Formula & Case & Method & Remark & z coordinate relative to the highest non-hydrogen atom of the slab without adsorbate [Å] \\
\hline
bare monoclinic HfO2(001) & F atom (bonded to 2 Hf of the surface; F-surface Hf 2.08 to 2.16 Å) of reacted hexafluorobutadiene (split into C4F4 (on Hf and O) and 2 × F (on Hf)), coverage 0.95 per nm² & r2SCAN+rVV10 & the surface is metastable, as it has a lower form; other products may be lower & 0.3 \\
chlorine-passivated Si$_{0.5}$Ge$_{0.5}$(100)-2×1 surface (one Cl on each dimer atom) & O atom (bonded to O, and to Si of the surface; O-O 1.51 Å, O-surface Si 1.76 Å) of intact adsorbed O2, coverage 0.82 per nm² & r2SCAN+rVV10 & one random arrangement of the alloy; at best metastable, as a reacted form is lower; a bond of the surface opens & -1.5 \\
silanol-terminated SiO$_2$ (α-cristobalite, (101) face) with 4.9 single ≡Si–OH sites per nm² & C atom (in C5CrO5; bonded to O and Cr; C-O 1.15 Å, C-Cr 1.89 Å; one of 4 alike) of the adsorbed product of the step Cr(CO)6 → Cr(CO)5* + CO, coverage 0.61 per nm² & r2SCAN+rVV10 & the product may have lower forms & 1.1 \\